DFT results

When F_S in free-standing monolayer 2H-MoS2 under 4% biaxial tensile strain is calculated with hybrid DFT (HSE06) (remark: not checked against measurements), the formation energy for q = 0, chemical potentials from F2 gas and α-S is -0.33 eV.

We ran r2SCAN+rVV10 on an adsorbed F atom on free-standing monolayer 2H-WS2 under 2% biaxial compressive strain (remark: not checked against measurements) and found that its E^f[D^0] with F2(g) as the reservoir is -0.44 eV.

When Sc-for-Se substitution in a freestanding 2H-phase WSe2 monolayer is calculated with r2SCAN+rVV10 (remark: not checked against measurements), the E_f(q=0) relative to hcp Sc and solid Se is 2.17 eV.